First-principles data

formula	system	theory	average Sc–O(carboxyl) bond length [Å]	average bond distance between Sc and the ligand's alcohol OH group [Å]	mean Sc–O(water) bond distance [Å]	number of H-bonds donated to outer-shell waters	n<sub>HB</sub> accepted from outer-shell waters
aqueous [Sc(C6H6O7)(H2O)4]⁺	pentagonal bipyramidal, singlet, ligand bound by 1 alcohol OH and 2 carboxyl O, protonated at carboxyl O and coordinated alcohol O; ligand, in any protonation state: citrate	B3LYP-D4/C-PCM with 12 explicit outer waters	2.128	2.248	2.191	9	4